compound; method; Ti-C distance (centre to ligand) [Å]; intrinsic atomic orbital charge on the central Ti [e]; Bader charge on the central Ti [e]; distance between the two central atoms [Å]
gaseous [TiEt4]2; PBE0-D3(BJ); 2.073; 1.40; 1.92; 4.934